{"formula": "Au₃In₂Ag", "sg": "C2/m", "case": "pressurized to 2 GPa", "xc": "rev-vdW-DF2", "density of states within about 0.2 eV of the Fermi energy [states/eV per atom]": 0.264}
{"formula": "CuZr", "sg": "Pm-3m", "xc": "RPBE", "density of states within about 0.2 eV of the Fermi energy [states/eV per atom]": 1.450, "mean magnitude of the group velocity on the Fermi surface [10⁵ m/s]": 2.808}